Calculated properties

| formula | space group | system | experiment | theory | remark | result |
|---|---|---|---|---|---|---|
| ordered GaSe₀.₅S₀.₅ | R3m, No. 160 | atomically thin sheet, 3 layers | - | HSE06@PBE | doubtful | ionization potential 6.30 eV |
| indium gallium aluminum nitride InGaAl₄N₆ | Cm, No. 8 | - | - | LAK | doubtful: it includes the strain energy of another functional's geometry | E_mix (ref. GaAl₂N₃ and InAl₂N₃, both Cm) 16.74 meV per atom |
| Sc3Al2N5 | C2/m | (100) surface, 8.8 Å film | - | GGA-PBEsol | - | mean distance to the closest neighbouring atom 1.960 Å; slab thickness between the outermost nuclei 7.693 Å; separation of the closest pair of atoms 1.814 Å |
| HfSnGe2Si2N8 | P1 | neutral Ge vacancy (site 1 of 2), 28-atom cell, from the pure elements | - | rSCAN | doubtful: it includes the strain energy of another functional's geometry | formation energy E_f 6.54 eV |
| zirconium silicide ZrSi₂ | Cmcm, No. 63 | (001) surface, 3.7 Å film | - | LDA | doubtful: it includes the strain energy of another functional's geometry | surface energy per unit area 1.84 J/m^2 |
| Na2CuP | Cmcm | C substituting for P, 1 in 8 | - | GGA-PBEsol | - | lattice parameter along the a axis 8.555 Å; length of lattice vector b 6.830 Å; lattice parameter c 5.165 Å; doped-site bond distance d_avg, averaged over the 2 nearest neighbours 1.884 Å; per-atom volume change ΔV/V_0 -1.991 % |
| NiSi | Pmmn | (010) surface, 9.8 Å film | - | r²SCAN | - | DOS near E_F (about ±0.2 eV) 0.338 states/eV per atom |
| HfVN2 | P-6m2 | (11-20) surface, 8.8 Å film | - | vdW-DF-cx | - | WF 4.02 eV |
| AlBN₂ | Pmc2₁, No. 26 | zinc atom occupying a boron lattice site, 1 in 16 | - | GGA-PBEsol | - | energy of substitution 3.55 eV |
| BaSrHf2O6 | Cmmm | - | - | vdW-DF-cx | - | effective mass of electrons 0.47 m_0 |
| aluminum tantalum niobium oxide Al₂TaNbO₈ | Pnc2, No. 30 | - | - | r2SCAN0 | - | computed maximum gap around the Fermi energy 5.623 eV; computed energy gap between occupied and unoccupied states 5.623 eV |
| intermetallic CoNiAl₂ | Pmc2₁, No. 26 | - | - | GGA-PBEsol | - | lattice parameter along the a axis 4.021 Å; length of lattice vector b 4.924 Å; lattice parameter c 4.784 Å; calculated density 6.016 g/cc; mean distance to the closest neighbouring atom 2.416 Å; separation of the closest pair of atoms 2.401 Å |
| (110)-oriented CsCl-type LiAg surface | - | 11.2 Å film | - | LDA | - | WF 3.79 eV |
| calcium cerium zirconium oxide CaCeZr₂O₇ | Imma, No. 74 | - | - | GGA-PBE | - | lattice parameter along the a axis 7.438 Å; length of lattice vector b 7.593 Å; lattice parameter c 10.62 Å |
| buetschliite (K₂CaC₂O₆) | - | neutral potassium vacancy, 33-atom cell | - | r²SCAN | - | mean outward NN displacement Δr around the defect 0.113 Å; greatest distance moved by any host atom 0.269 Å |
| hcp Ni | P63/mmc | (0001) surface, 10.2 Å film | - | GGA-PBEsol | - | DOS near E_F (about ±0.2 eV) 2.055 states/eV per atom; degree of spin polarisation around E_F -83.06 %; maximum site-projected spin moment 0.701 μB |
| zinc cadmium sulfide Zn₅CdS₆ | P31m, No. 157 | - | - | GGA-PBE | - | volume 21.1 Å³/atom |
| Al2PAs | Cm | - | - | GGA-PBEsol | - | lattice parameter along the a axis 20.46 Å; length of lattice vector b 3.940 Å; lattice parameter c 6.822 Å |
| defect chalcopyrite MnGa₂S₄ | - | - | - | GGA-PBE | - | maximum site-projected spin moment 4.116 μB |
| (001)-oriented intermetallic CoNi surface | Fd3̄m, No. 227 | 6.9 Å film | - | r²SCAN | doubtful: it includes the strain energy of another functional's geometry | surface energy per unit area 2.52 J/m^2 |
| Ag2MnSiO4 | P-3m1 | under +3% of biaxial strain in the (0001) plane (on the ordered crystal's own axes) | - | r2SCAN+rVV10 | - | DOS near E_F (about ±0.4 eV) 0.219 states/eV per atom; degree of spin polarisation around E_F -35.79 %; maximum site-projected spin moment 2.825 μB |
| titanium oxide TiO₂ | - | thin (001)-oriented layer, about 9 Å thick | - | HSE | - | ionization potential 7.62 eV |
| Zr2Ag | I4/mmm | (001) surface, 17.9 Å film | - | EAM (force field) | - | surface energy per unit area 1.96 J/m^2 |
| barium zirconium hafnium oxide Ba₂ZrHfO₆ | P4/mmm, No. 123 | neutral barium vacancy, 30-atom cell, from the pure elements | - | GGA-PBEsol | - | formation energy E_f 8.82 eV |
| ordered Sn₀.₁₈₇₅Si₀.₁₈₇₅Ge₀.₆₂₅ | Imm2, No. 44 | neutral silicon-on-tin antisite (next to 2 Ge and 2 Si), 32-atom cell, from the pure elements | - | MACE-MPA-0 (machine-learned potential) | - | formation energy E_f -0.01 eV |
| MgMnZn2Cl8 | - | Cu substituting for Zn in a sheet, 1 in 6 | - | GGA-PBEsol | doubtful: the moment doesn't fit the electron count, so bands are partly filled on this k-mesh | net magnetic moment of the simulation cell (spin only) 15.31 μB; maximum site-projected spin moment 4.318 μB |
| (110)-oriented cubic GaN surface | - | 8.0 Å film | GaN (wurtzite, P63mc): electron affinity 4.1 eV (298 K) | HSE06@PBE | - | EA 4.06 eV |
| Ga₂AlAs₂Sb | P3m1, No. 156 | tin atom occupying an aluminum lattice site, 1 in 4 | - | r²SCAN | - | lattice parameter along the a axis 4.174 Å; lattice parameter c 10.16 Å; doped-site bond distance d_avg, averaged over the 4 nearest neighbours 2.730 Å; per-atom volume change ΔV/V_0 3.051 % |
| ordered In₀.₂₅Ga₀.₇₅N | P3m1, No. 156 | neutral gallium vacancy (site 2 of 3), 32-atom cell | - | LDA | doubtful: the moment doesn't fit the electron count, so bands are partly filled on this k-mesh | net magnetic moment of the simulation cell (spin only) 2.151 μB; maximum site-projected spin moment 0.403 μB |
| (112̄0)-oriented intermetallic SrLa surface | P6̄m2, No. 187 | 15.4 Å film | - | optB88-vdW | - | DOS near E_F (about ±0.2 eV) 1.706 states/eV per atom |
| (010)-oriented intermetallic TiAl₂ surface | Cmmm, No. 65 | 18.1 Å film | - | LDA | - | WF 4.16 eV |
| Rb₂SnBr₅Cl | I4mm, No. 107 | - | - | GGA-PBE | - | mean electronic dielectric constant ε_∞ 3.170; n_∞ (orientational average) 1.781 |